Ag2 Ca1 Cu2 Si4 Sr1 (C222, #21)
functional: LAK
DOS within ~0.4 eV of E<sub>F</sub>: 0.303 states/eV per atom

Co1 Ni2 Pt6 Zn3 (C2/m, #12)
functional: hybrid DFT (HSE06)
DOS within ~0.4 eV of E<sub>F</sub>: 0.257 states/eV per atom
spin polarization near the Fermi level: -15.56 %
largest on-site spin moment: 2.576 μ_B